DFT results

dissociative attachment of a free electron to SbH2I (gas phase, products SbH2⁻ and I) by ωB97M-V//ωB97X-D3(BJ) (remark: not checked against measurements) => thermodynamic energy threshold E_thr at 0 K 0.68 eV
dissociative attachment of a free electron to SbFBr2 (gas phase, products SbFBr⁻ and Br) by r2SCAN-D4//ωB97X-D3(BJ) (remark: not checked against measurements; a ground state's spin is unsure) => thermodynamic energy threshold E_thr at 0 K 1.39 eV
dissociative attachment of a free electron to RuO2Br2 (gas phase, products RuO2Br⁻ and Br) by B2GP-PLYP-D3(BJ)//ωB97X-D3(BJ) (remark: not checked against measurements) => thermodynamic energy threshold E_thr at 0 K -0.99 eV
the gas-phase dissociative ionization e⁻ + ZrCl3(OPh) → ZrCl2(OPh) + Cl⁺ + 2 e⁻ by r2SCAN-D4//ωB97X-D3(BJ) (remark: not checked against measurements) => thermodynamic energy threshold E_thr at 0 K 18.04 eV